According to PBEsol, intermetallic In5Sn2(001) surface in C2/m, No. 12 (14.7 Å film) has a calculated band gap of 0.00 eV.

At the HSE06 level, the (11-20) surface of zirconium tungsten carbide Zr2W2C3 in R-3m, No. 166 (4.7 Å film) shows a work function of 3.46 eV.

At the r2SCAN level, substitutional Cd on the Cu site in CsK4CuO2Se in P4/mmm, No. 123 (1 in 4) shows a lattice constant a of 5.315 Å, a lattice constant c of 9.479 Å, a mean distance from the doped site to its 2 nearest neighbours of 2.003 Å and a change in volume per atom of 2.253 %.

At the r2SCAN+D4 level, a neutral Cd-on-Te antisite (site 1 of 2) in Cd6SSe2Te3 in P-4m2 (24-atom cell, from the pure elements) shows a formation energy of 3.42 eV.

According to PET-MAD-S 1.6 (machine-learned potential), substitutional W on the Hf site (site 3 of 3) in hafnium niobium molybdenum nitride Hf3NbMo2N6 in R3, No. 146 (1 in 12) has a substitution energy of 2.73 eV.

At the HSE06 level, Ga4N2PAs(010) surface in Cm, No. 8 (8.8 Å film) shows an ionization energy of 5.23 eV.

At the MACE-MPA-0 (machine-learned potential) level, substitutional Ni on the Cu site in intermetallic Ba2RhCu2 in R-3m, No. 166 (1 in 14) shows a substitution energy of -0.08 eV.

According to WC, the cesium sodium antimonide CsNaSb in I4/mmm, No. 139 has a density of states within about 0.2 eV of the Fermi level of 0.187 states/eV per atom.